At the HSE06 on r²SCAN geometries level, an In atom (with a share of the trapped electrons; neighbours O at 2.13, 2.19, 2.38 and 2.61 Å; nearest metal Zn at 2.94 Å; 2.87 Å from the defect) at interstitial H (charge -1; as a hydroxyl; nearest metals Ga at 2.4 Å, Ga at 2.6 Å, Zn at 2.9 Å, In at 2.9 Å and Zn at 3.0 Å) in InGaZnO4 in the amorphous state (remark: such values missed their lab check, which had only other elements; a learned potential made the glass; it may ionize in a larger cell; metals trap two of the electrons, and in HSE06 such forms are almost never as stable as charge +1; includes a lasting rearrangement of the glass) shows a quadrupole coupling C_Q of ¹¹⁵In of 220 MHz and a field-gradient asymmetry η of 0.51.